YMoN3 (space group Pna21)
functional: r2SCAN meta-GGA
enthalpy of formation: -1.1 eV atom⁻¹

V4CaO6 (space group P2_1/m, #11)
functional: r2SCAN+U
enthalpy of formation: -2.5 eV atom⁻¹